{"compound": "alpha-Al2O3", "space_group": "R-3c", "system": "C on Al's site next to La on Al's site, in its lowest form at each charge", "method": "HSE", "remark": "not checked against measurements", "relaxation volume ΔV_rel of the +1 charge state, Fermi energy at the valence band edge [Å3]": 20.0, "relaxation volume in charge state +1 with the Fermi level at the conduction band minimum [Å3]": 28.2, "strain derivative of the defect formation energy, dE_f/dε, for biaxial tension in the (001) plane, q = +1, E_F at the VBM [meV/%]": -404, "strain derivative of the defect formation energy for uniaxial stress along [100] (tensile strain positive), charge state +1, E_F at the VBM, minimum over defect orientations [meV/%]": -177, "formation energy change per unit tensile strain under [100] uniaxial stress, highest value over orientations, q = +1, E_F at the valence band maximum [meV/%]": -111}